DFT results

Within PBE0@PBE, chalcopyrite MgSiN2 (110) (9.8 Å film) is found to have an electron affinity (EA) of 1.97 eV.